| Crystal | Case | Theory | Remark | Separation of the cobalt atom from its closest neighbor [Å] |
|---|---|---|---|---|
| an extra Co atom in amorphous SiO2 with one OH group to six Si | charge -1, mean over cells' lowest sites | r2SCAN | this method missed its lab check; the glass is a bond-switching model | 1.55 |